Simulation summary

evGW0@r2SCAN run on rhombohedral IrAlF6 (#148) finished: calculated lowest direct bandgap = 7.097 eV